crystal & space group & system & functional & remark & result \\
\hline
cubic indium phosphide & F$\bar{4}$3m & Mg$_\text{In}$-P$_\text{In}$ complex, charge -1, C1 symmetry, local vibrational mode: the 12th highest of 14 found about its light atoms, in a phonon gap & r²SCAN & further local modes may be missing & share of the mode's kinetic energy (on the defect's Mg) 0.24; share of the mode's kinetic energy (on the defect's P) 0.20; share of the mode's kinetic energy (on a P 2.26 Å from the defect's P) 0.13; share of the mode's kinetic energy (on a P 2.23 Å from the defect's P) 0.09; share of the mode's kinetic energy (on a P 2.56 Å from the defect's Mg) 0.03; share of the mode's kinetic energy (on a P 2.28 Å from the defect's P) 0.03 \\
H-saturated Si(100)-2×1 (two H per dimer, one on each Si) & - & reaction Si-H* + B(OEt)3 → Si-B(OEt)2* + EtOH (ligand exchange on a hydrogen-ended surface), 1.18 nm² cell & r2SCAN+rVV10 & its k-points omit Γ, so the gap may be too wide & lowest unoccupied level of the slab (after the step, with any gaseous product gone, relative to vacuum) -3.03 eV \\
hafnium silicate & I4$_1$/amd & Mn$_\text{i}$ center & HSE & - & distance from the Mn atom to its nearest neighbour, O (charge -2) 1.96 Å; distance from the Mn atom to its nearest neighbour, O (charge -3) 2.01 Å \\
SiHCl$_3$* → SiHCl$_2$* + Cl* on Si-terminated NbSi$_2$(10$\bar{1}$2) with 13.7 Si/nm² preadsorbed & - & 1.53 nm² cell & harmonic transition-state theory on optB88-vdW//rev-vdW-DF2 & the same calculation in rev-vdW-DF2 missed its lab check on clean surfaces' barriers; the layer has a lower arrangement that the search missed & log10 of the forward rate constant in s⁻¹ (200 °C) 3.5; log10 of the forward rate constant in s⁻¹ (300 °C) 5.1; log10 of the forward rate constant in s⁻¹ (400 °C) 6.1; log10 of the reaction probability per collision from the gas (300 °C) -6.0 \\
one Sc atom on free-standing monolayer h-BN with a four-atom hole (one N and its three neighbours) whose 6 rim atoms are replaced by O & - & - & HSE06+rVV10 on r2SCAN+rVV10 geometries & not checked against measurements; leaving the opening costs more & barrier to pass through the sheet from where it lands 0.13 eV \\
amorphous indium gallium oxide with an atomic In:Ga ratio of 1:5 & - & O atom (bonded to 3 Ga at 1.88 to 1.95 Å) (the lower in coupling of 2 such), defect-free, quenched sample 8 & LAK on r2SCAN geometries & such values missed their lab check; a learned potential made the glass & quadrupole coupling C_Q of ¹⁷O 4.43 MHz \\
O interstitial near the SiO$_2$/Si$_3$N$_4$ interface & - & 1.4 Å into the amorphous Si3N4 from interface 2, bonded to 2 Si at charge +2, bonded to 2 Si at charge -2, Fermi level at the VBM of amorphous Si3N4, against O2 molecules & r²SCAN & one site in one model; its depth differs with its charge; not checked against measurements & formation energy (charge -2) 1.19 eV \\
interstitial O near the interface of amorphous SiO2 on amorphous InGaZnO4 (model 2) & - & 4.0 Å into the amorphous InGaZnO4 from interface 2, bonded to 2 In + 1 Zn at charge +1, bonded to 2 In + 1 Zn at charge -2 & HISS & one site in one model; shallow levels aren't counted; the defect moves or rebonds away from this site & stable charge with the Fermi level at the VBM of amorphous InGaZnO4 1 e; stable charge with the Fermi level at the CBM of amorphous InGaZnO4 -2 e \\
Sn interstitial in a-HfO$_2$ & - & charge +2, Fermi level at mid-gap, mean over cells' lowest sites & PBEsol on r2SCAN geometries & not checked against measurements; a learned potential made the glass; the glass settled further in some cells & solution energy (against bulk Sn) 0.50 eV; solution energy (against a free Sn atom) -3.06 eV \\
amorphous gallium zinc oxide with an atomic Ga:Zn ratio of 1:2 & - & O atom (bonded to 4 Zn; 3.01 Å from the defect) at interstitial H (charge -1; as a hydroxyl; nearest metals Zn at 2.2 Å, Zn at 2.4 Å, Zn at 2.5 Å, Zn at 2.6 Å and Zn at 2.7 Å) & r²SCAN & not checked against measurements; a learned potential made the glass; metals trap two of the electrons, and in HSE06 such forms are almost never as stable as charge +1; includes a lasting rearrangement of the glass; without the cell's charged background, about 0.2 eV higher per unit of positive charge; with the core hole its sign may differ & initial-state O 1s binding-energy shift (relative to its element's mean in the defect-free film) -0.54 eV; initial-state O 1s binding-energy shift (relative to the same atom without the defect) -0.37 eV \\
β-silicon carbide & - & Zn$_\text{Si}$ center, net spin 3 μB at charge +1 and 2 μB at charge 0 & r²SCAN & this method missed its lab check & transition level above valence band (+1/0) 0.11 eV; transition level below conduction band (+1/0) 1.61 eV \\
α-cristobalite SiO$_2$(101) at a single-silanol coverage of 4.9 groups/nm² & - & etch step (*O)SnF3 + H2O(g) → *OH + SnF3(OH)(g) (H2O breaking the last Sn-O back bond; once the site has reacted with 2 HF; Sn in place of the reacting Si atom; the site also has a dative bond to *OH), 1.63 nm² cell & RPBE//r2SCAN+rVV10 & r2SCAN+rVV10 missed its lab check on barriers; a higher saddle may lie on the way; other bonds change too; the saddle may be that of another motion & activation barrier (from the adsorbed state) 0.61 eV; transition-state energy (relative to the separated reactants) -0.02 eV; reverse barrier (from an intermediate) 0.75 eV \\
amorphous In-Ga-Zn-O (In:Ga:Zn = 1:1:2) & - & Ga atom (neighbours O at 1.81, 1.83 and 1.83 Å; nearest metal Zn at 2.91 Å; 1.77 Å from the defect) with the most spin in its sphere at an O vacancy with one H 4.0 Å away (charge 0; as H on metal; the missing O was bonded to 2 In and 2 Zn; the metals nearest to the vacant site are Ga at 1.8 Å, In at 2.0 Å, Zn at 2.1 Å, Zn at 2.8 Å and Zn at 3.3 Å) & LAK on r2SCAN geometries & a learned potential made the glass; this form is never the stable one in HSE06 & net s spin on the atom (in its PAW sphere) 0.043 electrons; net p spin on the atom (in its PAW sphere) 0.073 electrons; net d spin on the atom (in its PAW sphere) 0.015 electrons \\
reaction SiH$_2$Cl$_2$* → SiHCl$_2$* + H* on Si-terminated IrSi(011) (axes b < a < c) precovered with 19.1 Ir per nm² & - & 1.57 nm² cell & r2SCAN+rVV10//rev-vdW-DF2 & the same calculation in rev-vdW-DF2 missed its lab check on clean surfaces' barriers; the saddle is mainly another motion than the bond's breaking; the clean surface's value is doubtful & energy of the transition state less that on the clean surface, both relative to the gas -0.31 eV \\
second intermediate in the aqueous cleavage of the Si-O bond of SiF3-OTi(OH)3 (a cluster model of a silicate of Ti) by water (helped by H3PO4) & - & 3 further explicit waters, etchant at 1 mol/L, associative path; at this point: adduct & B3LYP-D4/C-PCM & - & Si-O distance (bond to the leaving group) 1.660 Å \\
La–Y co-doped polar o-phase HfO$_2$ (Pca2_1) with La on 3.12% and Y on 3.12% of cation sites, compensated by vacancies on 1.56% of O sites & - & stress-free, one quasi-random Hf30LaYO63 cell, uniform polarization reversal with oxygen crossing the cation planes, through Pbcm & r2SCAN+rVV10 & - & volume per cation site (at the transition state) 32.87 Å³; computed band gap (at the transition state) 3.94 eV \\